## MnPt3Sb8 [R-3]
DFT (PBEsol) results
remark: not the ground state
a: 9.143 Å
lattice constant c: 11.13 Å
mass density: 9.983 g/cc
⟨dNN⟩: 2.656 Å
minimum distance between any two atoms: 2.641 Å

## Ca2RuRh3Si4 [P-4m2], Co substituting for Rh (site 2 of 3), 1 in 12
r2SCAN meta-GGA results
a: 4.092 Å
lattice constant c: 9.908 Å
⟨dNN⟩ (dopant site, 4-fold coordination): 2.315 Å
relative variation of the volume per atom: -0.631 %

## NbFe2Pd9 [P4/mmm]
DFT (PBEsol) results
remark: not the ground state
a: 3.863 Å
lattice constant c: 11.57 Å

## rhombohedral Ni2VSi3 [R3m]
r2SCAN meta-GGA results
a: 3.766 Å
lattice constant c: 19.32 Å

## triclinic Ga8Te3Se4S [P1]
rVV10 results
a: 3.952 Å
unit cell dimension b: 6.834 Å
lattice constant c: 16.82 Å

## trigonal NbB2 [P-3m1], Ge incorporated on the Nb sublattice (GeNb), sublattice concentration 1/18
r2SCAN meta-GGA results
a: 3.098 Å
lattice constant c: 3.355 Å
⟨dNN⟩ (dopant site, 12-fold coordination): 2.458 Å
relative variation of the volume per atom: 0.680 %

## orthorhombic Al3Ni5 [Cmmm]
r2SCAN meta-GGA results
a: 6.592 Å
unit cell dimension b: 7.388 Å
lattice constant c: 3.725 Å

## orthorhombic CuPSe [Pnma]
r2SCAN meta-GGA results
a: 11.52 Å
unit cell dimension b: 3.722 Å
lattice constant c: 5.413 Å

## trigonal Ge3Zr2TiO9 [P3]
HSE06 hybrid DFT results
a: 5.686 Å
lattice constant c: 7.265 Å

## rhombohedral BiKSeTe [R3m]
HSE06 hybrid DFT results
a: 4.408 Å
lattice constant c: 24.05 Å
mass density: 5.598 g/cc
⟨dNN⟩: 3.105 Å
minimum distance between any two atoms: 2.995 Å

## triclinic AlSi13C2Ge12 [P1]
r2SCAN meta-GGA results
a: 8.481 Å
unit cell dimension b: 8.514 Å
lattice constant c: 8.518 Å

## LiZrNiIn [F-43m], Pd substituting for Ni, 1 in 8
r2SCAN meta-GGA results
a: 6.340 Å
⟨dNN⟩ (dopant site, 8-fold coordination): 2.797 Å
relative variation of the volume per atom: 1.254 %

## trigonal Au2NiSc3 [P-3m1], Pt incorporated on the Au sublattice (PtAu) (site 3 of 3), 8.33% Pt doping
r2SCAN meta-GGA results
a: 4.668 Å
lattice constant c: 11.55 Å
⟨dNN⟩ (dopant site, 14-fold coordination): 3.035 Å
relative variation of the volume per atom: -0.492 %

## orthorhombic CdCu2GeS4, Hg incorporated on the Cd sublattice (HgCd), sublattice concentration 1/4
r2SCAN meta-GGA results
a: 7.700 Å
unit cell dimension b: 6.538 Å
lattice constant c: 6.299 Å
⟨dNN⟩ (dopant site, 4-fold coordination): 2.571 Å
relative variation of the volume per atom: 0.141 %

## AlB2-type TaB2 [P6/mmm], Al substituting for Ta, 5.56% Al
r2SCAN meta-GGA results
a: 3.079 Å
lattice constant c: 3.319 Å
⟨dNN⟩ (dopant site, 12-fold coordination): 2.399 Å
relative variation of the volume per atom: -0.343 %

## tetragonal NiPdGe [P4/nmm], Pb incorporated on the Ni sublattice (PbNi), sublattice concentration 1/8
r2SCAN meta-GGA results
a: 3.706 Å
lattice constant c: 6.283 Å
⟨dNN⟩ (dopant site, 8-fold coordination): 2.719 Å
relative variation of the volume per atom: 6.554 %

## tetragonal SnPd4Ca2Si3 [P-4m2], Ga incorporated on the Si sublattice (GaSi) (5-fold site), sublattice concentration 1/12
r2SCAN meta-GGA results
a: 4.233 Å
lattice constant c: 10.42 Å
⟨dNN⟩ (dopant site, 5-fold coordination): 2.535 Å
relative variation of the volume per atom: 0.547 %

## rhombohedral Ga3Zn3Hf [R-3m], Ni incorporated on the Zn sublattice (NiZn), 8.33% Ni doping
r2SCAN meta-GGA results
a: 5.504 Å
lattice constant c: 14.07 Å
⟨dNN⟩ (dopant site, 10-fold coordination): 2.694 Å
relative variation of the volume per atom: -0.727 %

## galena (PbS), Se incorporated on the S sublattice (SeS), 3.7% Se doping
HSE06 hybrid DFT results
a: 5.976 Å
⟨dNN⟩ (dopant site, 6-fold coordination): 3.040 Å
relative variation of the volume per atom: 0.380 %

## rhombohedral Al6C3N2 [R-3m], In incorporated on the Al sublattice (InAl) (next to 1 N), 4.17% In doping
r2SCAN meta-GGA results
a: 3.269 Å
lattice constant c: 40.59 Å
average nearest-neighbor distance at the doped site: 2.019 Å
relative variation of the volume per atom: 1.655 %

## PdAl2 [Fm-3m], Cd substituting for Pd, 1 in 16
r2SCAN meta-GGA results
a: 5.925 Å
⟨dNN⟩ (dopant site, 8-fold coordination): 2.720 Å
relative variation of the volume per atom: 1.171 %

## tetragonal Ga2Cu2Y [I4/mmm], Sr incorporated on the Y sublattice (SrY), sublattice concentration 1/5
r2SCAN meta-GGA results
a: 4.176 Å
lattice constant c: 9.898 Å
⟨dNN⟩ (dopant site, 16-fold coordination): 3.244 Å
relative variation of the volume per atom: 2.156 %

## triclinic BiSn2AuNi3 [P1]
r2SCAN meta-GGA results
a: 4.115 Å
unit cell dimension b: 5.288 Å
lattice constant c: 6.393 Å
mass density: 10.83 g/cc
⟨dNN⟩: 2.600 Å
average bond length from Bi to its 5 closest atoms: 2.703 Å

## tetragonal RuMo8 [I4/mmm]
r2SCAN meta-GGA results
a: 9.412 Å
lattice constant c: 3.141 Å
mass density: 10.37 g/cc
⟨dNN⟩: 2.699 Å
minimum distance between any two atoms: 2.682 Å

## cubic NbAlBa2O6 [Fm-3m], Bi incorporated on the Nb sublattice (BiNb), sublattice concentration 1/4
r2SCAN meta-GGA results
a: 8.013 Å
⟨dNN⟩ (dopant site, 6-fold coordination): 2.093 Å
relative variation of the volume per atom: 1.413 %

## orthorhombic Lu2CaO4 [Cmcm]
r2SCAN meta-GGA results
a: 3.232 Å
unit cell dimension b: 10.74 Å
lattice constant c: 10.74 Å

## monoclinic Al2Ga5InP8 [Pm]
r2SCAN meta-GGA results
a: 6.759 Å
unit cell dimension b: 3.899 Å
lattice constant c: 12.94 Å

## monoclinic Ni3Pd3Co4 [Cm], Fe incorporated on the Ni sublattice (FeNi) (next to 5 Co, 4 Ni and 3 Pd), sublattice concentration 1/9
r2SCAN meta-GGA results
a: 15.94 Å
unit cell dimension b: 2.602 Å
lattice constant c: 6.099 Å
⟨dNN⟩ (dopant site, 12-fold coordination): 2.579 Å
relative variation of the volume per atom: 0.370 %

## AuAg2Sn [I-4m2], Cu substituting for Au, 1 in 8
r2SCAN meta-GGA results
a: 4.359 Å
lattice constant c: 7.887 Å
⟨dNN⟩ (dopant site, 12-fold coordination): 2.937 Å
relative variation of the volume per atom: -1.000 %

## triclinic Cu11SbAs4Se16 [P1]
r2SCAN meta-GGA results
a: 7.757 Å
unit cell dimension b: 7.873 Å
lattice constant c: 12.53 Å

## tetragonal NiFe7 [P4/mmm], Cu incorporated on the Ni sublattice (CuNi), sublattice concentration 1/4
DFT (PBEsol) results
remark: doubtful
a: 4.888 Å
lattice constant c: 3.455 Å
⟨dNN⟩ (dopant site, 12-fold coordination): 2.461 Å
relative variation of the volume per atom: 0.488 %

## monoclinic Sn2Ge7Si7 [Pm]
r2SCAN meta-GGA results
a: 6.934 Å
unit cell dimension b: 3.995 Å
lattice constant c: 13.22 Å